Calculated properties

BN, N recoil, h-BN structure, bonded to 3 B, 192-atom cell, 0 K, r2SCAN+rVV10 lattice parameters, PKA direction [0.16 -1 0.84 0.47] in four-index notation, 60° off-bond, 1.0 Å impact parameter on the N atom 4.2 Å ahead, individual trajectory, recoil energy 24.8 eV; r2SCAN molecular dynamics; kinetic energy of the struck atom (at 27.23 fs) 1.99 eV; kinetic energy of the struck atom (at 39.53 fs) 1.95 eV; kinetic energy of the struck atom (at 60.14 fs) 0.90 eV; kinetic energy of the struck atom (at 86.36 fs) 0.28 eV; kinetic energy of the struck atom (at 132.57 fs) 0.11 eV
gaseous NbF5(thf), name: pentafluoro(tetrahydrofuran)niobium; r2SCAN-D4//ωB97X-D3(BJ) (remark: not checked against measurements); vertical ionization energy 10.70 eV; adiabatic ionization energy (the cation is in loosely held pieces) 9.73 eV; vertical electron affinity 0.44 eV; adiabatic electron affinity 0.99 eV; anion vertical detachment energy 1.68 eV
adsorbate-free Ru (0001) facet, N atom (bonded to 2 C and W) of intact adsorbed W(NtBu)2(NMe2)2, θ = 0.63 nm⁻²; r2SCAN ΔSCF on r2SCAN+rVV10 geometries (remark: its lab check passed, but had no case like this; partly dissociated, with a bond stretched by over 18%; at best metastable, as a reacted form is lower); core-level N 1s binding energy (from the Fermi level, calibrated to one measured line) 398.07 eV
low quartz SiO₂(101̄0) with 7.6 vicinal silanols per square nanometre, etch step (*O)3Si(OH) + HF(g) + HF(g) → (*O)2SiF(OH) + *OH + HF(g) (HF breaking the Si-O back bond, with a second HF as the proton's relay), simulation cell of 1.31 nm²; transition-state theory on r2SCAN+rVV10 (remark: this method missed its lab check on barriers; the products lie above the transition state); log10 of the rate constant of crossing the barrier in s⁻¹ (from the adsorbed state, 25 °C) -16.8; log10 of the rate constant of crossing the barrier in s⁻¹ (from the adsorbed state, 250 °C) -4.6; log10 of the rate constant of crossing the barrier in s⁻¹ (from the adsorbed state, 600 °C) 1.8
monoclinic HfO₂, Cr_Hf, charge state -1, 3 unpaired electrons, free-carrier scattering neglected, defect concentration 1 × 10²⁰ cm⁻³, directionally averaged; HSE06 (partly with r2SCAN force constants) + T-matrix and Boltzmann transport (remark: the same calculation in r2SCAN missed its lab check on dopants that give free carriers; the defect's scattering is probably a little low; leaves out scattering by the defect's spin or reorientation; the host's anharmonic force constants fit less well than usual); lattice thermal conductivity at 300 K (free paths limited by boundaries to 20 nm) 4.95 W/(m K); lattice thermal conductivity at 300 K (free paths limited by boundaries to 100 nm) 7.61 W/(m K); lattice thermal conductivity at 300 K (free paths limited by boundaries to 1000 nm) 10.6 W/(m K)
GaN(101̄0) (one OH per top Ga, one H per top N) after HF adsorption of 2.0 nm⁻², surface area of 0.99 nm² per cell; r2SCAN+rVV10 (remark: a rebuilt layer, which a real surface needn't reach); shift of the vacuum level from the unmodified surface (against the potential deep in the slab) -0.39 eV
added Ga atom in a-Ru₇₂B₂₈, relaxed from the largest voids, site-averaged; r²SCAN (remark: a learned potential made the glass); Bader charge of Ga (at the easiest hop's saddle) 0.57 e; Bader volume of Ga (at the easiest hop's saddle) 11.0 Å³; magnetic moment of Ga (at the easiest hop's saddle) 0 μB; distance from Ga to its nearest atom (at the easiest hop's saddle) 2.28 Å
the reaction MoCl5* → MoCl4* + Cl* on Si-terminated Mo3Si(110) precovered with 7.4 Cl per nm², 1.35 nm² cell; RPBE//rev-vdW-DF2 (remark: the layer rearranges into a higher form than its reference, and a lower one may exist; it binds differently on the clean surface); energy of the transition state less that on the clean surface, both relative to the gas 5.03 eV
palladium silicide Pd₂Si [P6̄2m], carbon interstitial migration; r2SCAN+rVV10 on rescaled r2SCAN geometries (remark: not checked against measurements; one hop wasn't confirmed by a DFT saddle, so a barrier may be higher); migration barrier for diffusion in three dimensions (without zero-point energy) 1.49 eV; migration barrier for diffusion in three dimensions (with zero-point energy from r2SCAN) 1.49 eV
amorphous In-Ga-Zn oxide (In:Ga:Zn = 3:2:1), Ga atom (bonded to 5 O; 2.40 Å from the defect) at interstitial H (charge +1; as a hydroxyl; nearest metals Ga at 2.4 Å, Zn at 2.4 Å, Zn at 2.6 Å, In at 2.6 Å and In at 2.7 Å); r²SCAN (remark: not checked against measurements; a learned potential made the glass; without the cell's charged background, about 0.2 eV higher per unit of positive charge; with the core hole its sign may differ); initial-state Ga 1s binding-energy shift (relative to its element's mean in the defect-free film) 0.13 eV; initial-state Ga 1s binding-energy shift (relative to the same atom without the defect) 0.12 eV
surface reaction Al(CH₃)₃* + CuCl* → Al(CH₃)₃Cl* + Cu* on an Al/Cu-terminated η2-CuAl(001) slab in the b < c < a axis setting; optB88-vdW//rev-vdW-DF2 (remark: the same calculation in rev-vdW-DF2 missed its lab check; only an estimate, as no saddle converged; further bonds break past the saddle); activation barrier from the separately adsorbed reactants 0.60 eV
Mo(110), with half a layer of O in threefold hollows (2×1), then modified (added F: 7.2 per nm²), recoil ejection of MoO from the surface, kick along the outward normal to the group MoO as a whole with ligands that it shared with its neighbours, which has 10 Mo-Mo, 1 Mo-F, 1 Mo-O and 2 O-Mo bonds to the surface and whose Mo lies 1.42 Å below the highest atom, 1.12 nm² cell at 0 K; RPBE on r2SCAN geometries (remark: the same calculation in r2SCAN missed its lab check on differences between elements' cohesive energies); frozen-atom removal energy (to take neutral MoO far away with every atom frozen) 9.22 eV